Simulation summary

formula  symmetry  method  result
Hf3Co2RhGa3  P-62m  r2SCAN meta-GGA  average net Bader charge per Hf atom 1.55 e; average net Bader charge per Co atom -1.28 e; average net Bader charge per Rh atom -1.23 e; average net Bader charge per Ga atom -0.29 e
VCrMnSe<sub>4</sub>  Cm, no. 8  r2SCAN meta-GGA  average net Bader charge per Mn atom 1.18 e; average net Bader charge per Cr atom 1.22 e; average net Bader charge per V atom 1.34 e; average net Bader charge per Se atom -0.94 e